* CdSnO3 (cadmium metastannate) in R3c, rhombohedral: optB86b-vdW (remark: doubtful: it includes the strain energy of another functional's geometry) E − E(R-3) 17.96 meV per atom
* CaSnO3 in Imma: DFT-PBEsol E − E(R-3) 29.57 meV per atom
* Sc2Se3 in Immm: PET-OMat-S (machine-learned potential) E − E(R-3) 9.33 meV per atom